{"formula": "V2CaO6", "sg": "#12", "xc": "DD-r²SCANH", "computed widest gap near the Fermi level [eV]": 5.702, "computed gap between filled and empty levels [eV]": 5.702}
{"formula": "Ag12Zn3Ga", "sg": "P4/mmm", "case": "neutral Ag vacancy (site 1 of 5), 32-atom cell, from the pure elements", "xc": "DFT-PBEsol", "formation energy [eV]": 0.77}
{"formula": "FeGeOS", "sg": "#19", "case": "(010) surface plane, 3.6 Å thick film", "xc": "DFT-PBEsol", "surface energy [J/m2]": 0.40}
{"formula": "In2AuPd8", "sg": "#12", "xc": "r²SCAN+SOC", "density of states within about 0.4 eV of the Fermi level [states/eV per atom]": 0.569}
{"formula": "V3S4", "sg": "#176", "case": "Br atom occupying a S lattice site (Br_S) (4-fold site), 1/16 substitution", "xc": "MACE-MPA-0 (machine-learned potential)", "substitution energy [eV]": 0.67}
{"formula": "Mg3Y3Zn2Al", "sg": "P31m", "case": "neutral Al-on-Mg antisite, 27-atom cell", "xc": "hybrid DFT (HSE06)", "density of states within about 0.4 eV of the Fermi level [states/eV per atom]": 0.447}
{"formula": "CrMn2Ga", "sg": "P4/mmm", "case": "(110) surface, 8.0 Å film", "xc": "vdW-DF2", "remark": "doubtful", "work function [eV]": 4.65}
{"formula": "Sn3In", "sg": "#139", "xc": "DFT-PBEsol", "remark": "doubtful", "density of states within about 0.4 eV of the Fermi level [states/eV per atom]": 0.493}